Compound  Space group  Method  Result
GaAlNP  P3m1  r2SCAN meta-GGA  formation enthalpy -0.6 eV/atom
rutile niobium dioxide  P42/mnm  DFT (PBEsol)  density of states N(E) averaged over approximately E_F ± 0.2 eV 0.496 states/eV per atom
ordered Sc0.5In0.5N  P4/mmm  PW91  average electron effective mass 0.09 m_0
Na4RuO4  I4/m  DFT (PBE)  formation enthalpy -1.3 eV/atom